compound	system	functional	molybdenum 3d5/2 electron binding energy below the Fermi level after calibration against a single experimental peak [eV]	binding energy offset of the molybdenum 3d5/2 photoemission peak from the substrate's own peak [eV]
Mo(110), with half a layer of O in threefold hollows (2×1)	surface Mo atom (bonded to 2 O and 10 Mo, and to O of the adsorbate; 1.1 Å below the adsorbate-free surface's top heavy atom) beside intact adsorbed EtOH, coverage 0.89 per nm²	PBEsol ΔSCF on r²SCAN+rVV10 geometries	228.33	0.43